Calculated properties

| crystal | space group | functional | result |
|---|---|---|---|
| Sr₂MgCu₃Sn₄ | P4̄m2 | DFT-r2SCAN | absorption cross section per unit volume of a small sphere in water from 400 to 700 nm 19 μm²/μm³; absorption cross section per unit volume of a small sphere in water from 700 to 1350 nm 8.4 μm²/μm³ |
| HgZnSn₂Sb₄ | I4̄ | r²SCAN+rVV10 | theoretical E_g 0.00 eV |
| Dy3SbO3 | C2/m | r²SCAN shifted to the HSE06 gap | index of refraction at 14° to the a-axis for a wavelength of 589 nm 2.85; n (E ∥ b, λ = 589 nm) 3.44; refractive index at 589 nm at 42° to the c axis 3.18 |
| C₂₀H₁₈FeO | P2₁ | r²SCAN+rVV10 | energy above the ground-state hull 252 meV per atom; cohesive energy per atom 5.07 eV atom⁻¹; density ρ 1.53 g/cm³ |